First-principles data

With r²SCAN+rVV10, we obtain for monoclinic Sr$_{2}$SiTe$_{2}$S$_{2}$ (space group P2$_{1}$/m) a rms displacement along one axis at 298 K (Sr) of 0.118 Å, a rms displacement along one axis at 298 K (Si) of 0.099 Å, a rms displacement along one axis at 298 K (Te) of 0.123 Å and a rms displacement along one axis at 298 K (S) of 0.108 Å.
Calculations on B3 magnesium telluride with r²SCAN+rVV10 yield a rms displacement along one axis at 298 K (Mg) of 0.142 Å and a rms displacement along one axis at 298 K (Te) of 0.131 Å.
Calculations on body-centered cubic rubidium with r²SCAN (remark: At 298 K the displacement of Rb is too large for harmonic theory to hold) yield a rms displacement along one axis at 298 K (Rb) of 0.417 Å.
With r²SCAN, we obtain for orthorhombic gallium rhodium sulfide (GaRhS$_{3}$) (space group Pnma) a rms displacement along one axis at 298 K (Ga) of 0.097 Å, a rms displacement along one axis at 298 K (Rh) of 0.072 Å and a rms displacement along one axis at 298 K (S) of 0.088 Å.
Calculations on trigonal barium tin telluride (Ba$_{2}$SnTe$_{3}$) (space group P-3m1) with r²SCAN+rVV10 yield a rms displacement along one axis at 298 K (Ba) of 0.114 Å, a rms displacement along one axis at 298 K (Sn) of 0.193 Å and a rms displacement along one axis at 298 K (Te) of 0.116 Å.
With r²SCAN+rVV10, we obtain for monoclinic Ba$_{2}$P$_{7}$I (space group P2$_{1}$/m) a rms displacement along one axis at 298 K (Ba) of 0.117 Å, a rms displacement along one axis at 298 K (P) of 0.116 Å and a rms displacement along one axis at 298 K (I) of 0.119 Å.
With r²SCAN, we obtain for monoclinic iron arsenide (FeAs$_{4}$) (space group C2/m) a rms displacement along one axis at 298 K (Fe) of 0.059 Å and a rms displacement along one axis at 298 K (As) of 0.067 Å.
With r²SCAN, we obtain for hexagonal intermetallic Mn$_{3}$Ir (space group P6$_{3}$/mmc) a rms displacement along one axis at 298 K (Mn) of 0.077 Å and a rms displacement along one axis at 298 K (Ir) of 0.070 Å.
With r²SCAN, we obtain for orthorhombic lanthanum disulfide a rms displacement along one axis at 298 K (La) of 0.083 Å and a rms displacement along one axis at 298 K (S) of 0.091 Å.
Calculations on trigonal BaSn(PO$_{4}$)$_{2}$ (space group P-3) with r²SCAN yield a rms displacement along one axis at 298 K (Ba) of 0.100 Å, a rms displacement along one axis at 298 K (Sn) of 0.069 Å, a rms displacement along one axis at 298 K (P) of 0.072 Å and a rms displacement along one axis at 298 K (O) of 0.101 Å.
With r²SCAN, we obtain for orthorhombic Y$_{2}$GaSbO$_{7}$ (space group Imma) a rms displacement along one axis at 298 K (Y) of 0.079 Å, a rms displacement along one axis at 298 K (Ga) of 0.060 Å, a rms displacement along one axis at 298 K (Sb) of 0.049 Å and a rms displacement along one axis at 298 K (O) of 0.073 Å.
With r²SCAN, we obtain for rhombohedral barium palladium oxide (Ba$_{4}$PdO$_{6}$) (space group R-3c) a rms displacement along one axis at 298 K (Ba) of 0.090 Å, a rms displacement along one axis at 298 K (Pd) of 0.066 Å and a rms displacement along one axis at 298 K (O) of 0.093 Å.
Calculations on orthorhombic intermetallic Pd$_{2}$Zn (space group Pnma) with r²SCAN yield a rms displacement along one axis at 298 K (Pd) of 0.080 Å and a rms displacement along one axis at 298 K (Zn) of 0.088 Å.
With r²SCAN+rVV10, we obtain for triclinic silver phosphide (AgP$_{15}$) (space group P-1) a rms displacement along one axis at 298 K (Ag) of 0.145 Å and a rms displacement along one axis at 298 K (P) of 0.109 Å.
With r²SCAN+rVV10, we obtain for K4HgSb2 (space group R-3m) a rms displacement along one axis at 298 K (K) of 0.193 Å, a rms displacement along one axis at 298 K (Hg) of 0.170 Å and a rms displacement along one axis at 298 K (Sb) of 0.166 Å.
With r²SCAN, we obtain for tetragonal intermetallic Ti$_{4}$CoBi$_{2}$ (space group I4/mcm) a rms displacement along one axis at 298 K (Ti) of 0.082 Å, a rms displacement along one axis at 298 K (Co) of 0.091 Å and a rms displacement along one axis at 298 K (Bi) of 0.083 Å.
With r²SCAN, we obtain for tetragonal intermetallic CaMn$_{4}$Al$_{8}$ (space group I4/mmm) a rms displacement along one axis at 298 K (Ca) of 0.083 Å, a rms displacement along one axis at 298 K (Mn) of 0.070 Å and a rms displacement along one axis at 298 K (Al) of 0.083 Å.
Calculations on CdP2O6 (space group C2/c) with r²SCAN yield a rms displacement along one axis at 298 K (Cd) of 0.097 Å, a rms displacement along one axis at 298 K (P) of 0.093 Å and a rms displacement along one axis at 298 K (O) of 0.125 Å.
Calculations on Co4MnS8 (space group C2/m) with r²SCAN yield a rms displacement along one axis at 298 K (Co) of 0.080 Å, a rms displacement along one axis at 298 K (Mn) of 0.083 Å and a rms displacement along one axis at 298 K (S) of 0.085 Å.
Calculations on tetragonal dinickel boride (space group I4/mcm) with r²SCAN yield a rms displacement along one axis at 298 K (Ni) of 0.063 Å and a rms displacement along one axis at 298 K (B) of 0.076 Å.
With r²SCAN, we obtain for Na3Ca3InP4 (space group P63mc) a rms displacement along one axis at 298 K (Na) of 0.167 Å, a rms displacement along one axis at 298 K (Ca) of 0.126 Å, a rms displacement along one axis at 298 K (In) of 0.099 Å and a rms displacement along one axis at 298 K (P) of 0.117 Å.
With r²SCAN+U, we obtain for cubic magnesium cobalt oxide (Mg$_{6}$CoO$_{8}$) (space group Fm-3m) a rms displacement along one axis at 298 K (Mg) of 0.065 Å, a rms displacement along one axis at 298 K (Co) of 0.049 Å and a rms displacement along one axis at 298 K (O) of 0.063 Å.
With r²SCAN, we obtain for Rb2Hg(SeO3)2 (space group R-3m) a rms displacement along one axis at 298 K (Rb) of 0.143 Å, a rms displacement along one axis at 298 K (Hg) of 0.122 Å, a rms displacement along one axis at 298 K (Se) of 0.118 Å and a rms displacement along one axis at 298 K (O) of 0.154 Å.
Calculations on monoclinic barium ruthenium oxide (BaRuO$_{4}$) (space group P2$_{1}$/c) with r²SCAN yield a rms displacement along one axis at 298 K (Ba) of 0.112 Å, a rms displacement along one axis at 298 K (Ru) of 0.109 Å and a rms displacement along one axis at 298 K (O) of 0.155 Å.